monoclinic Al6Ni2AuPt3Zr4Hf2 in Cm was studied in r2SCAN, where its mean bond length at the Pt site for 9-fold coordination equals 2.772 angstrom and its mean bond length at the Au site for 9-fold coordination equals 2.811 angstrom.
orthorhombic Au3PtLa in Imm2 was studied in PBEsol, where its mean bond length at the Pt site for 9-fold coordination equals 2.920 angstrom.
Within r2SCAN, monoclinic Al6Ni2Au3PtZr4Hf2 in Cm is found to have a mean bond length at the Pt site for 9-fold coordination of 2.753 angstrom and a mean bond length at the Au site for 9-fold coordination of 2.796 angstrom.